Computed values

amorphous InGaZnO4, O atom (bonded to 2 Ga and 2 Zn; 2.44 Å from the defect) at an O vacancy (charge 0; the missing O was bonded to 1 In, 1 Ga and 2 Zn; nearest metals Ga at 1.8 Å, In at 2.3 Å, Zn at 2.5 Å, Zn at 2.5 Å and Zn at 3.2 Å)
functional: r²SCAN
remark: such values missed their lab check; a learned potential made the glass
¹⁷O NMR quadrupolar coupling parameter C_Q: 3.05 MHz
ηQ: 0.58